First-principles data

When single Fe adatom on a free-standing pristine 1H-TaS2 monolayer (at the site where it adsorbs) is calculated with rev-vdW-DF2, the net Bader charge of Fe is 0.60 e, the Fe magnetic moment (Hirshfeld) is 2.69 μ_B, the net spin magnetization is 4.66 μ_B, the nearest-neighbor Fe–S distance is 2.15 Å and the nearest-neighbor Fe–Ta distance is 2.79 Å.
When Fe on Zn's site at the intrinsic stacking fault on (111) in ZnTe [F-43m] (charge +1) is calculated with DFT-r2SCAN, the Q_Bader(Fe), site nearest the fault plane is 0.85 e, the nearest-neighbor distance of Fe on the site nearest the fault plane is 2.617 Å, the iron Bader net charge away from the fault (bulk-like site) is 0.84 e and the dNN(Fe) far from the fault is 2.618 Å.